First-principles data

1. PdNiGeSi [P21/m], (001) surface, 18.0 Å film: PBEsol work function Φ 4.6 eV
2. MoPAs [Cmc2_1], (010) face, d_slab = 11.6 Å: RPBE work function Φ 4.6 eV
3. CoRh [R-3m], (11-20) face, d_slab = 6.5 Å: PBEsol work function Φ 4.6 eV
4. In4CuAg [I422], (100) face, d_slab = 13.5 Å: PBEsol work function Φ 4.1 eV
5. Co9WTa2 [R-3m], (0001) face, d_slab = 18.4 Å: PBEsol work function Φ 5.0 eV
6. alpha-titanium(III) bromide, 2D slab, 1L: PBE+D3(BJ) work function Φ 5.0 eV
7. anti-CdI2-type disilver oxide, (11-20) face, d_slab = 7.7 Å: LDA work function Φ 5.5 eV
8. MoWN [P2/m], (110) face, d_slab = 9.9 Å: PBE work function Φ 4.1 eV